We ran r2SCAN on Pd₅Al₂ (Pnma) and found that its V/N is 14.4 Å^3/atom. When Mg₆In₂N (Fm3̄m) is calculated with r2SCAN, the V/N is 19.1 Å^3/atom. We ran r2SCAN+rVV10 on In₅Se₈ (F4̄3m) and found that its V/N is 26.7 Å^3/atom. When Mg₆PtCu₅ (Cmmm) is calculated with r2SCAN, the V/N is 15.2 Å^3/atom. We ran r2SCAN on AuGeSi (Pmm2) and found that its V/N is 22.6 Å^3/atom. We ran r2SCAN on CsS2O4 (P21/c) and found that its V/N is 20.4 Å^3/atom. When KNaMoBr₆ (P3̄1c) is calculated with r2SCAN+U+rVV10, the V/N is 32.7 Å^3/atom. When TcI₃Br (P2₁/m) is calculated with r2SCAN+rVV10, the V/N is 33.4 Å^3/atom. We ran r2SCAN on LaAgZn₂ (Pnma) and found that its V/N is 20.8 Å^3/atom. When KHgAsCl₆ (P312) is calculated with r2SCAN+rVV10, the V/N is 28.6 Å^3/atom. When Ga₂TeS₂ (I4₁md) is calculated with r2SCAN+rVV10, the V/N is 25.4 Å^3/atom. When YVFe₂ (P4/mmm) is calculated with r2SCAN, the V/N is 16.4 Å^3/atom. When La8Si5Sb (I-4) is calculated with r2SCAN, the V/N is 29.8 Å^3/atom. We ran r2SCAN on Y₄Pd₃Pt (Pm) and found that its V/N is 22.2 Å^3/atom. When Sc₃Pd₇Si₄ (C2/m) is calculated with r2SCAN, the V/N is 15.8 Å^3/atom. We ran r2SCAN on Ti₆FeZn₂ (P6̄2m) and found that its V/N is 15.8 Å^3/atom.